Calculated properties

| Formula | System | Theory | Remark | Result |
|---|---|---|---|---|
| HF on the bare p(2×2)-reconstructed Si(100) surface with buckled dimers | intact molecule, surface coverage 0.85 nm^-2 | HSE06-D3//r2SCAN+rVV10 | the same calculation in r2SCAN+rVV10 missed its lab check; at best metastable, as a reacted form is lower in r2SCAN+rVV10 | adsorption energy, negative when adsorption is favourable -0.28 eV |
| SiMe3(NEt2) adsorbed on dried amorphous SiO2, with strained, exposed Si and 1.4 free OH per nm² | intact molecule, surface coverage 0.69 nm^-2 | RPBE-D3//r2SCAN+rVV10 | the same calculation in r2SCAN+rVV10 missed its lab check; one small patch, and a learned potential made the glass; the surface is metastable, as it has a lower form | adsorption energy, negative when adsorption is favourable -1.49 eV |
| Ru(EtCp)2 adsorbed on bare α-Al2O3(0001) | intact molecule, surface coverage 0.73 nm^-2 | HSE06-D3//r2SCAN+rVV10 | not checked against measurements | adsorption energy, negative when adsorption is favourable -2.02 eV |
| Si(OEt)4 adsorbed on β-Si3N4(0001) with 6.0 OH and 6.0 NH per nm² | intact molecule, surface coverage 0.67 nm^-2 | RPBE-D3//r2SCAN+rVV10 | not checked against measurements; the surface is metastable, as it has a lower form | adsorption energy, negative when adsorption is favourable -0.95 eV |
| tricarbonyl(1,3-cyclohexadiene)ruthenium adsorbed on bare Mo(110) | coverage 0.89 per nm², intact | rev-vdW-DF2 | the same calculation in r2SCAN+rVV10 missed its lab check | adsorption energy, negative when adsorption is favourable -5.11 eV |
| trisilylamine adsorbed on Ir(111), with a quarter layer of O in fcc hollows (2×2) | intact molecule, surface coverage 0.98 nm^-2 | r2SCAN+rVV10 | not checked against measurements; at best metastable, as a reacted form is lower in r2SCAN+rVV10 | adsorption energy, negative when adsorption is favourable -0.83 eV |
| WCl5 adsorbed on hydroxylated anatase TiO2(001), with 4.7 terminal OH per nm² | coverage 0.78 per nm², intact | ωB97M-V//r2SCAN+rVV10 | not checked against measurements; the real surface's reconstruction is left out; a bond of the surface opens | adsorption energy, negative when adsorption is favourable -2.21 eV |
| SiBr4/TaSi2(10-12) (Si-terminated) | - | RPBE//rev-vdW-DF2 | the same calculation in rev-vdW-DF2 missed its lab check | surface binding energy of the adsorbate, Eb (negative if bound) 0.27 eV; formation energy E_f with respect to gaseous HBr, SiH4 and H2 -2.36 eV |
| SiH3(NiPr2) on am-HfO2 with a surface OH concentration of 6.7×10¹⁴ cm⁻² | intact molecule, surface coverage 0.84 nm^-2 | r2SCAN+rVV10 | not checked against measurements; one small patch, and a learned potential made the glass | adsorption energy, negative when adsorption is favourable -1.02 eV |
| InMe3 adsorbed on fluorinated monoclinic ZrO2(-111), with 18.0 F per nm² | coverage 0.75 per nm², intact | RPBE-D3//r2SCAN+rVV10 | not checked against measurements; partly dissociated, with a bond stretched by over 18%; the surface is metastable, as it has a lower form; at best metastable, as a reacted form is lower in r2SCAN+rVV10; a bond of the surface opens | adsorption energy, negative when adsorption is favourable -0.50 eV |
| pyrrole adsorbed on bare TiN(100) | intact molecule, surface coverage 0.86 nm^-2 | vdW-DF2 | the same calculation in r2SCAN+rVV10 missed its lab check | adsorption energy, negative when adsorption is favourable -0.53 eV |
| SiH3Cl/H(1 ML, fcc)/Ru(0001) | intact molecule, surface coverage 0.99 nm^-2 | rev-vdW-DF2 | not checked against measurements | adsorption energy, negative when adsorption is favourable -0.27 eV |
| Rh(CH2CHCH2)3 adsorbed on Rh(111) precovered with 12.7 H per nm² | 1.57 nm² cell | RPBE//rev-vdW-DF2 | the same calculation in rev-vdW-DF2 missed its lab check on clean surfaces | surface binding energy of the adsorbate, Eb (negative if bound) 0.40 eV |
| HNMe2 adsorbed on GaN(0001), with OH on three in four of the top Ga atoms and H2O on the rest | intact molecule, surface coverage 0.95 nm^-2 | rev-vdW-DF2//r2SCAN+rVV10 | not checked against measurements; the slab has an unscreened polarization field; the surface is metastable, as it has a lower form; at best metastable, as a reacted form is lower in r2SCAN+rVV10 | adsorption energy, negative when adsorption is favourable -0.71 eV |
| H2O/Al3Ti(110) (Al-terminated) | - | optB88-vdW//rev-vdW-DF2 | the same calculation in rev-vdW-DF2 missed its lab check | surface binding energy of the adsorbate, Eb (negative if bound) -0.51 eV |
| NO adsorbed on bare bixbyite Y2O3(111) | coverage 0.52 per nm², intact | r2SCAN+rVV10 | not checked against measurements | adsorption energy, negative when adsorption is favourable -0.63 eV |